Within RPBE ΔSCF on r²SCAN+rVV10 geometries, a C atom (bonded to H and 2 C, and to Co of the surface; one of 4 alike) of intact adsorbed CoCp2 on bare (0001)-oriented cobalt surface (coverage 1.19 per nm²) (remark: its lab check passed, but had no case like this; partly dissociated, with a bond stretched by over 18%; at best metastable, as a reacted form is lower) is found to have a C 1s core-level binding energy (CLBE, Fermi-level reference, aligned to one measured peak) of 283.80 eV.

The etch step (*Si)Ge(OH)3 + H2O(g) → *SiH + Ge(OH)4(g) (H2O breaking the last Ge-Si back bond; once the site has reacted with 2 H2O) on Si0.5Ge0.5(100)-2×1 with one H saturating the dangling bond of each dimer atom (at the Ge that starts bonded to O at 1.78, O at 1.79, O at 1.80 and Si at 2.39 Å, whose 2.39 Å bond breaks, 1.22 nm² cell) was studied in r²SCAN+rVV10 (remark: one random arrangement of the alloy), where its vibrational zero-point correction to ΔE‡ with respect to the pre-reaction adsorption complex equals -0.07 eV, its ΔZPE (separated reactants → TS) equals 0.03 eV and its ΔZPE_ads (before reaction) equals 0.1 eV.

Within r²SCAN on HSE06 geometries, the Al_Si–Al_Si center in β-silicon nitride (P63/m, no. 176) (charge -1, spin 1/2, about Cs symmetry, nucleus: Si with 4 N at 1.69 to 1.75 Å, 3.43 Å from the atom with the most spin, mean of 4 alike) (remark: the isotropic part lacks core polarization) is found to have an isotropic part of the ²⁹Si hyperfine tensor of 4.00 MHz and an A_dip(²⁹Si) (A∥ = A_iso + 2A_dip) of -0.47 MHz.

Within r²SCAN with semicore states, an O atom (bonded to 1 Ga and 3 Zn at 1.86 to 2.09 Å) in a-GaZnO (Ga:Zn = 1:2) (defect-free, quenched sample 4) (remark: such values missed their lab check; a learned potential made the glass) is found to have a ¹⁷O NMR quadrupolar coupling parameter C_Q of -2.80 MHz.

a free-standing wurtzite (P6_3mc) ZnO(0001) slab with 7 cation layers (2×2 cell, with 2 × (OH⁻ added on the positive face and H⁺ added on the negative face), doped with 1 Ga for Zn and 1 N for O per 36 Å² cell, dopants in the outermost cation layer at the polarization's negative face) was studied in r²SCAN+rVV10 (remark: not checked against measurements; sensitive to the arrangement of H; the k-mesh can miss a band edge), where its ionization potential (IP) on the positive-polarization side equals 4.26 eV, its IP on the negative side of the polarization equals 4.67 eV, its electron affinity E_vac − E_C on the side with positive bound polarization charge equals 2.98 eV, its depth of the conduction band minimum below the vacuum level of the negative polar face equals 3.39 eV and its computed electronic band gap (counting any surface states) equals 1.28 eV.

The B_C–Ga_Si center in 4H-silicon carbide (P63mc, no. 186) (4H polytype, charge -1, spin 1/2, on the hexagonal site of Si and the quasi-cubic site of C, about Cs symmetry) was studied in HSE, where its combined contribution of all boron atoms to the net spin magnetisation equals 0.42 electrons, its combined contribution of all carbon atoms to the net spin magnetisation equals 0.34 electrons, its combined contribution of all gallium atoms to the net spin magnetisation equals 0.15 electrons and its combined contribution of all silicon atoms to the net spin magnetisation equals 0.09 electrons.

Within RPBE//r²SCAN+rVV10, the reaction O-H* + Mn(EtCp)2 → O-Mn(EtCp)* + EtCpH (first ligand exchange) on hydroxylated monoclinic HfO2(-111) with 2.3×10¹⁴ cm⁻² terminal and 2.3×10¹⁴ cm⁻² bridging OH groups (1.31 nm² cell) (remark: r2SCAN+rVV10 missed its lab check on barriers; a lower path may exist; crowded by its periodic images; the gas's spin state is unsure) is found to have an energy of the transition state above the separated reactants of 1.61 eV.

The recoil ejection of TiCl2 from the surface of initially bare TiN(100), then modified (N replaced by 3 Cl: 2.8 per nm²) (kick along the outward normal to the group TiCl2 as a whole with ligands that it shared with its neighbours, which has 3 Ti-N and 5 Cl-Ti bonds to the surface and whose Ti lies 2.69 Å below the highest atom, 0.71 nm² cell at 0 K) was studied in r²SCAN+rVV10 on r²SCAN geometries (remark: not checked against measurements), where its frozen-geometry removal energy E_rem of neutral TiCl2 equals 9.80 eV.

Within HSE06-D3(BJ)//r²SCAN+rVV10, the etch reaction MgCl2(s) + 2 Hacnac(g) → Mg(acnac)2(g) + 2 HCl(g) (acnac = 4-iminopent-2-en-2-olate) of bulk MgCl2 crystal (R-3m) (remark: only r2SCAN+rVV10 has a lab check's verdict) is found to have an overall reaction energy per removed atom of 2.30 eV.

A C atom (bonded to 3 H and C) of intact adsorbed EtNH2 on bare RuAl(110) (coverage 1.00 per nm²) was studied in r²SCAN+rVV10, where its distance from C to its nearest bonded H neighbour equals 1.09 Å, its longest C–H bond length equals 1.11 Å, its interatomic distance between bonded C atoms equals 1.51 Å and its z − z(top heavy atom of the adsorbate-free surface) equals 3.1 Å.

Within RPBE on r²SCAN geometries, an Au_C center in molybdenum monocarbide (P-6m2, no. 187) (rich limits set by the pure elements or spontaneous vacancies, ignoring other compounds) (remark: not checked against measurements) is found to have a defect formation energy of dissolved Au, Mo-rich chemical potentials, bulk Au reference of 7.96 eV and a defect formation energy of dissolved Au, C-rich chemical potentials, bulk Au reference of 8.33 eV.

Within r²SCAN+rVV10 with HSE06 band edges, a Pd_Mg center in ordered Mg0.75Cd0.25Te (P-43m, no. 215) (an ordered alloy) (remark: spin-orbit coupling matters here, and is left out; less sure for a partly filled d or f shell; the host's gap may be too narrow) is found to have an E(0/1+) - E_VBM of 0.59 eV, a donor ionization energy (0/1+) of 2.16 eV, an acceptor ionization energy (1-/0) of 1.44 eV, an E_CBM - E(1-/0) of 1.32 eV, an E(2-/1-) - E_VBM of 2.38 eV and an E_CBM - E(2-/1-) of 0.37 eV.

Fe on Hf's site in HfSiO4 (I41/amd) (net spin 5 μB at charge -1 and 4 μB at charge -2) was studied in DD-r²SCAN (remark: such values missed their lab check), where its PL band width W(0 K) for electron capture by the -1 state equals 0.58 eV and its 0 K emission peak width (FWHM) for capture of a VBM hole by the -2 charge state equals 0.58 eV.

the reaction Ti(CH3)2Cp2(g) + 2 SiH4(g) → TiSi2(s) + 4 C2H2(g) + 4 CH4(g) was studied in RPBE//rev-vdW-DF2 (remark: this method missed its lab check, putting depositions too far uphill), where its reaction energy from total electronic energies equals 3.25 eV, its ΔG_rxn (200 °C, each gas at 1 bar) equals -0.31 eV, its ΔG_rxn (300 °C, each gas at 1 bar) equals -1.07 eV and its ΔG_rxn (400 °C, each gas at 1 bar) equals -1.82 eV.

Within r²SCAN ΔSCF, an In atom (with a share of the trapped electrons; neighbours O at 2.10, 2.15 and 2.24 Å; nearest metal In at 2.95 Å; 3.26 Å from the defect) at interstitial H (charge -1; as a hydroxyl; nearest metals Ga at 2.3 Å, In at 2.7 Å, In at 2.8 Å, In at 2.9 Å and In at 3.1 Å) in a-InGaO (In:Ga = 3:1) (remark: not checked against measurements; a learned potential made the glass; metals trap two of the electrons, and in HSE06 such forms are almost never as stable as charge +1; includes a lasting rearrangement of the glass; without the cell's charged background, about 0.2 eV higher per unit of positive charge) is found to have an In 3d XPS binding energy shift vs. the mean over In atoms in the defect-free film of -0.15 eV.

A Ga atom (bonded to 4 O at 1.81 to 1.90 Å) (the highest in coupling of 3 such) in amorphous In-Ga-Zn oxide (In:Ga:Zn = 1:4:1) (defect-free, quenched sample 6) was studied in r²SCAN with semicore states (remark: such values missed their lab check; a learned potential made the glass), where its ⁷¹Ga QCC (C_Q) equals 16.7 MHz.